At the DFT-r2SCAN level, crystalline MoV on amorphous HfSiO4 (remark: a learned potential made the glass) shows a work function of the separated electrode of 4.631 eV and an unrelaxed work of separation of 2.096 J/m^2.
At the DFT-r2SCAN level, crystalline RuTi on amorphous ZrO2 with 7 O/nm² between them (remark: a learned potential made the glass) shows a work function of the separated electrode of 4.427 eV and an unrelaxed work of separation of 3.706 J/m^2.
At the DFT-HSE06 level, the AlN/GaN(0001) heterojunction with an interfacial Bi_N defect (2.85×10¹⁴ per cm²) shows an energy to transfer the dopant from the GaN interior to the interface of 0.01 eV, an energy to transfer the dopant from the AlN interior to the interface of -1.85 eV and an impurity transfer energy from bulk GaN to bulk AlN of 1.85 eV.
At the DFT-r2SCAN level, gallium antimonide (110) covered by hafnium carbide shows a specific interfacial energy of 0.64 J/m^2.
At the r²SCAN+rVV10 with HSE06 band edges level, P6₃/mmc tungsten diselenide (0001) on Fd3̄m zinc gallate (111) shows a valence band offset ΔEv (positive if lower in the substrate) of 0.32 eV and a conduction band offset ΔEc (positive if lower in the substrate) of -2.68 eV.
According to r²SCAN+rVV10, Cmce Ta₃I₇(001) covered by P2₁3 PtAl(100) (remark: this method failed a lab check: work of separation) has an ideal work of separation (W_sep) of 0.33 J/m^2.
According to r²SCAN+rVV10, B-ended titanium diboride (0001) (aluminium diboride type) with a cadmium(0001) overlayer has a separation work of 2.10 J/m^2, an adhesion energy Wad (capped at twice the metal's surface energy) of 0.92 J/m^2, a wetting angle θ of 0 deg and an interface spacing of 2.32 Å.
At the r²SCAN+rVV10 level, Cmc2₁ strontium pyroniobate (010) covered by Pm3̄m LaCd(110) shows a shortest distance across the interface of 2.31 Å and an interfacial dipole energy of -0.25 eV.